Task: estimate the HSE result for vanadium on the germanium site in argutite (germanium oxide) (charge 0, spin 1/2, about D2h symmetry, nucleus: O with 2 Ge at 1.87 to 1.90 Å and 1 V at 1.91 Å, 1.91 Å from the atom with the most spin, mean of 4 alike).
Answer: ¹⁷O isotropic hyperfine coupling constant 6.61 MHz, ¹⁷O dipolar hyperfine coupling T (A∥ = a_iso + 2T) 2.51 MHz, e²qQ/h for ¹⁷O 5.12 MHz, nuclear quadrupole coupling asymmetry η 0.73, net unpaired spin inside the atomic Voronoi polyhedron 0.000 electrons and net s-electron spin within the atom's projector augmented-wave sphere -0.001 electrons

Q: What does HSE give for Mg on Hf's site next to a vacancy of O in HfO2 (Pca21) (charge +1, spin 1/2, on the O site with 3 Hf at a mean 2.10 Å, about C1 symmetry, nucleus: O with 3 Hf at 2.09 to 2.12 Å, 2.62 Å from the atom with the most spin) (remark: this charge is never the stable one; the electron may be partly the host's own)?
A: The ¹⁷O isotropic hyperfine coupling constant is -5.47 MHz, the ¹⁷O dipolar hyperfine coupling T (A∥ = a_iso + 2T) is -5.34 MHz, the e²qQ/h for ¹⁷O is 1.14 MHz, the nuclear quadrupole coupling asymmetry η is 0.46, the net unpaired spin inside the atomic Voronoi polyhedron is 0.028 electrons and the net s-electron spin within the atom's projector augmented-wave sphere is 0.001 electrons.

Task: estimate the r2SCAN on HSE06 geometries result for the Y_Al–Ga_Al center in α-aluminium oxide (R-3c) (charge -1, spin 1/2, about C1 symmetry, nucleus: O with 3 Al at 1.84 to 1.94 Å and 1 Ga at 1.94 Å, 1.94 Å from the atom with the most spin) (remark: this charge is never the stable one; in a test radical the isotropic part was over 25% off the all-electron value).
Answer: ¹⁷O isotropic hyperfine coupling constant -123 MHz and ¹⁷O dipolar hyperfine coupling T (A∥ = a_iso + 2T) -11.9 MHz

Task: estimate the PBEsol on HSE06 geometries result for the point defect Mn_Hf in ordered Hf0.5Zr0.5O2 (Pc) (polar orthorhombic phase, Hf and Zr in alternate (001) planes, charge -2, spin 5/2, about C1 symmetry, nucleus: O with 2 Zr at 2.07 to 2.20 Å, 1 Hf at 2.15 Å and 1 Mn at 2.34 Å, 2.34 Å from the atom with the most spin).
Answer: ¹⁷O isotropic hyperfine coupling constant -5.71 MHz, ¹⁷O dipolar hyperfine coupling T (A∥ = a_iso + 2T) -1.14 MHz, e²qQ/h for ¹⁷O -1.49 MHz and net unpaired spin inside the atomic Voronoi polyhedron 0.044 electrons